Simulation summary

Task: estimate the PET-MAD-S 1.6+D3(BJ) (machine-learned potential) result for a two-dimensional (2D) nanosheet of ordered SnS₀.₅Se₁.₅ (Pc, no. 7) (1 monolayer).
Answer: formation enthalpy -0.40 eV/atom

Task: estimate the DFT-PBEsol result for NaLaZnCd₃P₄ (Pm, no. 6).
Answer: formation enthalpy -0.50 eV/atom

Task: estimate the PBE+D3(BJ) result for beta-Ge3N4 (P63/m).
Answer: formation enthalpy -0.08 eV/atom
When Ge3N4 (phase not stated) is measured, the formation enthalpy is -65.3 kJ/mol (298 K).

Task: estimate the DFT-PBE result for ordered Sc₀.₆Ga₀.₄N (I4/mmm, no. 139) (remark: doubtful: it includes the strain energy of another functional's geometry).
Answer: formation enthalpy -1.29 eV/atom

Q: What does DFT-PBEsol give for ordered Sn₀.₅Ge₀.₅O₂ (I4₁md, no. 109)?
A: The formation enthalpy is -1.74 eV/atom.

Q: What does SevenNet-l3i5 (machine-learned potential) give for the titanium zirconium niobium oxide Ti₂ZrNbO₈ (C222, no. 21)?
A: The formation enthalpy is -2.94 eV/atom.

Q: What does DFT-PBE give for the Fe-Pt-Pd compound Fe₄Pt₃Pd (Cmmm, no. 65)?
A: The formation enthalpy is -0.19 eV/atom.

Q: What does DFT-r2SCAN give for the titanium oxide TiO₂ (P3₂21, no. 154)?
A: The formation enthalpy is -3.22 eV/atom.
Measurements on TiO2 (phase not stated) find a formation enthalpy of -944 kJ/mol (298 K).

Q: What does PET-MAD-S 1.6+D3(BJ) (machine-learned potential) give for a two-dimensional (2D) nanosheet of indium sulfide InS (R3m, no. 160) (1 monolayer)?
A: The formation enthalpy is -0.70 eV/atom.

Task: estimate the DFT-PBEsol result for the Ag-Cu-Sn compound Ag₂CuSn (Pmn2₁, no. 31).
Answer: formation enthalpy 0.00 eV/atom

Q: What does DFT-PBEsol give for the magnesium tin arsenide Mg₂Sn₂As₃ (R3m, no. 160) (remark: doubtful: it includes the strain energy of another functional's geometry)?
A: The formation enthalpy is -0.24 eV/atom.

Q: What does DFT-PBEsol give for the indium gallium aluminum nitride In₂GaAl₉N₁₂ (P31m, no. 157)?
A: The formation enthalpy is -1.14 eV/atom.

Task: estimate the DFT-PBEsol result for Au₃SbS₃ (R3c, no. 161).
Answer: formation enthalpy -0.12 eV/atom

Task: estimate the DFT-PBE result for the strontium nickel germanide SrNi₂Ge₂ (I4/mmm, no. 139).
Answer: formation enthalpy -0.51 eV/atom

Q: What does DFT (LDA) give for KBi2 (Fd-3m) (remark: doubtful: it includes the strain energy of another functional's geometry)?
A: The formation enthalpy is -0.37 eV/atom.

Q: What does MACE-MPA-0+D3(BJ) (machine-learned potential) give for ordered AlP₀.₅Sb₀.₅ (P3m1, no. 156)?
A: The formation enthalpy is -0.26 eV/atom.